Computed values

Within PBEsol+DMFT, Ge3Nb3N4O6 (space group Amm2, no. 38) is found to have a maximum dynamically screened moment of a d shell in the paramagnetic state of 0.123 Bohr magnetons, a maximum equal-time d-shell moment of 1.526 Bohr magnetons and a mass enhancement m*/m of 1.103.
Within PBEsol+DMFT, Ag2MoBr6 (space group R-3, no. 148) (+0.5% uniaxial strain parallel to [11-20]) is found to have a maximum dynamically screened moment of a d shell in the paramagnetic state of 2.158 Bohr magnetons and a maximum equal-time d-shell moment of 2.599 Bohr magnetons.